Q: What does DFT-PBE give for the (110) surface of W2CoNi (space group Pmmm) (6.5 Å film)?
A: The DOS within ~0.2 eV of E<sub>F</sub> is 1.161 states/eV per atom.

Task: estimate the WC result for the (001) surface of rock-salt InN (space group Fm-3m) (7.0 Å film).
Answer: DOS within ~0.2 eV of E<sub>F</sub> 0.128 states/eV per atom

Task: estimate the DFT-PBEsol result for a thin film exposing the (11-20) face of molybdenum monophosphide (~10 Å thick, outermost P replaced by Sb).
Answer: DOS within ~0.2 eV of E<sub>F</sub> 0.776 states/eV per atom

Q: What does DFT-r2SCAN give for the (10-10) surface of NbC (space group P63/mmc) (8.1 Å film)?
A: The DOS within ~0.2 eV of E<sub>F</sub> is 0.445 states/eV per atom.